Computed values

tetragonal FeGe3V4 [I4/mcm], (100) surface, t_film = 9.4 Å | BEEF-vdW (remark: doubtful) | mean density of states in a window of roughly ±0.2 eV centred on E_F: 1.009 states/eV per atom | spin polarization around the Fermi energy: 1.36 % | largest on-site spin moment: 2.124 Bohr magnetons